Calculated properties

Zn3WN4 (Pmn21), (001) surface, ending in N over Zn3W, from the bulk band edges
functional: r2SCAN
E_vac − E_CBM: 4.75 eV